We ran PET-OMat-S (machine-learned potential) on ordered Ta0.5Nb0.5C (P-6m2) (-1.6% isotropic strain within the (0001) plane) and found that its strain energy E_s is 10.72 meV per atom and its average in-plane stress (tensile positive) is -9.408 GPa.
We ran rigid-ion Morse (force field) on ordered Sn0.5Ge0.5O2 (Pnc2) (-1.5% isotropic strain within the (001) plane) and found that its strain energy E_s is 7.070 meV per atom and its average in-plane stress (tensile positive) is -7.177 GPa.
We ran CHGNet 0.3.0 (machine-learned potential) on L12 TaCo3 (+3% biaxial strain in (111), no Poisson relaxation) and found that its strain energy E_s is 30.14 meV per atom and its average in-plane stress (tensile positive) is 11.92 GPa.
When Al6Ga2P7N (Cm) (+3% shear strain between [001] and [010]) is calculated with PET-OMat-S+D3(BJ) (machine-learned potential), the strain energy E_s is 2.153 meV per atom and the shear stress τ is 1.228 GPa.
We ran GGA-PBEsol on a two-dimensional (2D) nanosheet of MoTe2 (+3% in-plane biaxial strain) and found that its strain energy E_s is 22.68 meV per atom and its average in-plane stress (tensile positive) is 3.279 N/m.
When InGaPAs (R3m) (+1% isotropic strain within the (0001) plane) is calculated with r2SCAN+D3(BJ), the strain energy E_s is 1.997 meV per atom and the average in-plane stress (tensile positive) is 1.440 GPa.
We ran PET-OMat-S+D3(BJ) (machine-learned potential) on high quartz (SiO2) (-3% biaxial strain in (0001), no Poisson relaxation) and found that its strain energy E_s is 21.73 meV per atom and its average in-plane stress (tensile positive) is -8.670 GPa.
When PtCu4 (Immm) (+2.4% biaxial strain in the (001) plane) is calculated with EAM (force field) (remark: doubtful: it relaxed to a cell whose proportions differ from the given one's by over 8%), the strain energy E_s is 9.631 meV per atom and the average in-plane stress (tensile positive) is 5.075 GPa.